DFT results

S<sub>5</sub>Se<sub>2</sub>Sn<sub>4</sub>Te (Cm), (001) plane strained biaxially by +2.25% by PET-MAD-S 1.6 (machine-learned potential) => strain-induced change in total energy 7.393 meV per atom, mean in-plane stress σ<sub>∥</sub> (positive = tensile) 1.955 GPa
Ge<sub>11</sub>Si (Cm), +1% (010) biaxial strain, out-of-plane dimension fixed by Tersoff (force field) => strain-induced change in total energy 2.721 meV per atom, mean in-plane stress σ<sub>∥</sub> (positive = tensile) 1.885 GPa
Co<sub>7</sub>Cu (C2/m), ε_[001] = +0.5%, uniaxial by MACE-MPA-0 (machine-learned potential) => strain-induced change in total energy 0.136 meV per atom, uniaxial tensile stress (negative in compression) 0.796 GPa
NbNO (I41md), +2% uniaxial strain along [110], other dimensions held by GGA-PBE => strain-induced change in total energy 4.982 meV per atom, uniaxial tensile stress (negative in compression) 6.153 GPa